DFT results

crystal & space group & measured & theory & remark & result \\
\hline
CaFeN & P4/mmm & - & r2SCAN & - & maximum local moment m_max 2.28 μ_B; magnetisation μ_0M 0.00 T; abs((N_↑ − N_↓)/(N_↑ + N_↓)) at E_F 0.00 %; energy gain of the FM state over the most stable alternative spin configuration -394 meV per magnetic atom \\
uranium diboride & P6/mmm & - & r2SCAN & the magnetic order is undecided & maximum local moment m_max 1.02 μ_B; magnetisation μ_0M 0.42 T; abs((N_↑ − N_↓)/(N_↑ + N_↓)) at E_F 20 %; energy gain of the FM state over the most stable alternative spin configuration 2 meV per magnetic atom \\
Mg4VO5 & R-3m & - & r2SCAN+U & - & maximum local moment m_max 2.16 μ_B; magnetisation μ_0M 0.00 T; energy gain of the FM state over the most stable alternative spin configuration -325 meV per magnetic atom \\
PrCuO3 & R-3c & - & r2SCAN+U & 4f moments left out & maximum local moment m_max 0.80 μ_B; magnetisation μ_0M 0.00 T; energy gain of the FM state over the most stable alternative spin configuration -195 meV per magnetic atom \\
MnCo2 & I4/mmm & - & r2SCAN & - & maximum local moment m_max 3.42 μ_B; magnetisation μ_0M 2.35 T; abs((N_↑ − N_↓)/(N_↑ + N_↓)) at E_F 23 %; energy gain of the FM state over the most stable alternative spin configuration 262 meV per magnetic atom \\
YGa & Cmcm & - & r2SCAN & - & maximum local moment m_max 0.10 μ_B; magnetisation μ_0M 0.06 T; abs((N_↑ − N_↓)/(N_↑ + N_↓)) at E_F 42 %; energy gain of the FM state over the most stable alternative spin configuration 10 meV per magnetic atom \\
Y3RhO & Cmcm & - & r2SCAN & the magnetic order is undecided & maximum local moment m_max 0.03 μ_B; magnetisation μ_0M 0.03 T; abs((N_↑ − N_↓)/(N_↑ + N_↓)) at E_F 12 % \\
NiMo(BO3)2 & R-3 & - & r2SCAN+U & - & maximum local moment m_max 1.72 μ_B; magnetisation μ_0M 0.00 T; energy gain of the FM state over the most stable alternative spin configuration -46 meV per magnetic atom \\
LiCr(TeO3)2 & P3 & - & r2SCAN+U & - & maximum local moment m_max 2.42 μ_B; magnetisation μ_0M 0.00 T; energy gain of the FM state over the most stable alternative spin configuration -3 meV per magnetic atom \\
Ba6Sr2Pd & Fm-3m & - & r2SCAN+rVV10 & the magnetic order is undecided & maximum local moment m_max 0.02 μ_B; magnetisation μ_0M 0.02 T; abs((N_↑ − N_↓)/(N_↑ + N_↓)) at E_F 15 % \\
GdReB2 & Pnma & - & r2SCAN+rVV10 & - & maximum local moment m_max 6.97 μ_B; magnetisation μ_0M 1.60 T; abs((N_↑ − N_↓)/(N_↑ + N_↓)) at E_F 26 %; energy gain of the FM state over the most stable alternative spin configuration 8.4 meV per magnetic atom \\
chromium dioxide & Cmcm & CrO2 (P42/mnm): saturation magnetisation 0.628 T (approximate, magnetic recording material) & r2SCAN+U & - & maximum local moment m_max 2.39 μ_B; magnetisation μ_0M 0.00 T; energy gain of the FM state over the most stable alternative spin configuration -4 meV per magnetic atom \\